First-principles data

compound	system	theory	remark	most-stable-site segregation energy, bulk NiSi same-site reference, negative when bound [eV]
interstitially O-doped (011) twin boundary in MnP-type NiSi	with 1.51 solute atoms per square nanometre	DFT-PBEsol	not checked against measurements	-0.16